Calculated properties

clean GaAs(110) surface, surface Ga atom (bonded to 2 As, and to 2 O of the adsorbate; 0.6 Å below the adsorbate-free surface's top heavy atom) beside reacted O3 (split into O2 (on As and Ga) and O (on Ga)), coverage 0.74 per nm²
functional: r2SCAN on r2SCAN+rVV10 geometries
remark: other products may be lower
Bader charge of Ga (ground state): 1.17 e
Bader charge of Ga (with the core hole, counting its charge): 1.23 e